Computed values

formula  system  theory  remark  minimum bond distance r_min(Ni–Al) [angstrom]  largest bonded Ni–Al distance [angstrom]  d_min(Ni–Ni) [angstrom]  largest bond length d(Ni–Ni) [angstrom]  interatomic distance of the Ni-Si bond (substrate to adsorbate) [angstrom]
bare NiAl(110)  surface Ni atom (bonded to 6 Al and 4 Ni, and to Si of the adsorbate; 0.1 Å below the adsorbate-free surface's top heavy atom) beside reacted SiHCl3 (split into Cl2HSi (on Ni) and Cl (on Al and Ni)), coverage 1.08 per nm²  r2SCAN+rVV10  other products may be lower  2.42  2.50  2.79  2.96  2.18